First-principles data

Within r²SCAN, TaMoMn4 (F-43m) is found to have a bare intraband plasma frequency ħω_p of 1.70 eV, a lowest plasmon frequency of 20.08 eV, a solar absorptance of an opaque sample of 41 %, a luminous transmittance of a 10 nm thick film of 16 % and an interband ε2 averaged over 800–2500 nm of 46.